crystal & space group & system & method & remark & result \\
\hline
BaSrH3Br & C2/m & - & r2SCAN & - & density 4.272 g/cm³; mean distance to the nearest neighbour 2.654 Å; lattice constant a 16.60 Å; lattice constant b 4.295 Å; lattice constant c 7.494 Å; β of the conventional cell 116.4 ° \\
YLuAl6 & P-6m2 & - & PET-OMat-S (machine-learned potential) & without LO-TO splitting & highest zone-center phonon frequency 307 cm⁻¹ \\
CsBiTe2 & R-3m & - & PBEsol & - & elastic constant C33 48.19 GPa; elastic constant C44 18.71 GPa; Poisson's ratio (Hill average) 0.272; longitudinal speed of sound in a polycrystal 2.734 km/s; transverse speed of sound in a polycrystal 1.530 km/s; elastic Debye temperature 148.6 K \\
zinc metagermanate ilmenite & - & ε$_{biax}$ = +1.5% in the (11$\bar{2}$0) plane & HSE06 & - & calculated band gap 4.24 eV \\